Simulation summary

According to HSE06 hybrid DFT, a neutral Cu-on-Rh antisite (site 1 of 3) in Rh3Ni3Cu2Al8 (space group P4/mmm) (32-atom cell, from the pure elements) (remark: doubtful: it includes the strain energy of another functional's geometry) has an energy of formation of 1.84 eV.

According to r2SCAN meta-GGA, tetragonal intermetallic Fe4Rh5Zn (space group P4/mmm) has a ΔHf of -0.31 eV atom⁻¹.

At the WC level, Sb substituting for Te in AgCuGa2Se2Te2 (space group C2) (1 in 10) (remark: doubtful: it includes the strain energy of another functional's geometry) shows a ΔE_sub of 0.94 eV.

According to HSE06 hybrid DFT, a (100) film of Rb2CdF2Cl2 (about 9 Å thick (on the ordered crystal's own axes), with Cu for the outermost Cd) has a calculated band gap of 3.04 eV.

According to N12, the (11-20) surface of PdCuSn2 (space group P-3m1) (6.1 Å film) has a mean density of states in a window of roughly ±0.2 eV centred on EF of 0.396 states/eV per atom.

At the MACE-MPA-0+D3(BJ) (machine-learned potential) level, a neutral N vacancy (site 6 of 6) in GaAl3N3P (space group Cm) (32-atom cell, from the pure elements) shows an energy of formation of 4.93 eV.

At the DFT (PBEsol) level, a (0 1 0)-oriented surface of orthorhombic rubidium titanium fluoride (Rb2TiF5) (space group Immm) (6.3 Å thick) shows a vacuum work function of 2.79 eV.

According to PET-OMat-S (machine-learned potential), orthorhombic lead tin selenide (Pb4SnSe5) (space group Immm) has a ΔHf of -0.54 eV atom⁻¹.

According to DFT (PBEsol), triclinic Co2NiRu5Ge2Si6 (space group P1) has a ΔHf of -0.56 eV atom⁻¹.

According to BLYP, Cu substituting for Pd in MgPdNiIn (space group F-43m) (25% Cu) has a mean density of states in a window of roughly ±0.4 eV centred on EF of 0.501 states/eV per atom.

At the HISS level, Sn2As2Te5 (space group P-3m1) shows a calculated widest DOS gap near the Fermi level EF of 0.306 eV and a calculated E_gap (HOMO-LUMO) of 0.306 eV.

According to HSE06 hybrid DFT, the (100) surface of La2Pt2In (space group P4/mbm) (11.8 Å film) (remark: doubtful) has a mean density of states in a window of roughly ±0.2 eV centred on EF of 0.441 states/eV per atom.

According to r2SCAN meta-GGA, the (001) surface of FeNi3P2 (space group C2/c) (10.3 Å film) (remark: doubtful) has a mean nearest-neighbour distance of 2.173 angstrom, a film thickness t from the outermost nuclear positions of 9.225 angstrom and a separation of the closest pair of atoms of 2.134 angstrom.

According to DFT-LDA, a Zr-on-Sc substitution (ZrSc) (site 1 of 3) in rhombohedral scandium(III) sulfide (space group R-3) (1/12 substitution) (remark: doubtful) has a ΔE_sub of 0.94 eV.

According to HSE06 hybrid DFT, the (100) surface of BaVNiP2 (space group I-4m2) (7.7 Å film) has a magnetic moment of 0.20 Bohr magnetons per atom.

According to HSE03, monoclinic intermetallic V7W2Mo2 (space group C2/m) has a mean density of states in a window of roughly ±0.4 eV centred on EF of 0.964 states/eV per atom.

At the DFT (PBEsol) level, a tetragonal intermetallic Sc2ZrAl5(1 0 0) slab (space group I4/mmm) (6.1 Å thick) shows a surface formation energy of 1.54 J/m2.

At the PET-MAD-S 1.6 (machine-learned potential) level, orthorhombic niobium rhodium arsenide (NbRhAs) (space group Pnma) shows a ΔHf of -0.69 eV atom⁻¹.

According to vdW-DF, a P-on-B substitution (PB) in tetragonal scandium titanium rhodium boride (Sc2TiRh5B2) (space group P4/mbm) (1/8 substitution) has a mean density of states in a window of roughly ±0.4 eV centred on EF of 0.346 states/eV per atom.

According to optPBE-vdW, Mg substituting for Sn in Pd5SnGe (space group P4/mmm) (1 in 4) has a mean density of states in a window of roughly ±0.4 eV centred on EF of 0.251 states/eV per atom.

According to DFT (PBEsol), a neutral Ga-on-Cu antisite defect (GaCu) in rhombohedral copper gallium tin oxide (CuGaSn2O6) (space group R3) (40 atoms per supercell, pure elements as reference) has an energy of formation of -1.39 eV.

At the optPBE-vdW level, a neutral Si vacancy (VSi) (next to 2 Si and 8 W) in monoclinic tungsten nickel silicide (W9NiSi6) (space group C2) (32 atoms per supercell, pure elements as reference) (remark: doubtful: it includes the strain energy of another functional's geometry) shows an energy of formation of 0.85 eV.

At the r2SCAN meta-GGA level, a monoclinic cadmium metagermanate(0 0 1) slab (space group C2/c) (10.5 Å thick) shows an EA of 4.86 eV.

At the HSE12 level, an As-on-Se substitution (AsSe) in tetragonal BeCu2GeSe4 (space group I-42m) (1/16 substitution) shows a mean density of states in a window of roughly ±0.4 eV centred on EF of 0.118 states/eV per atom.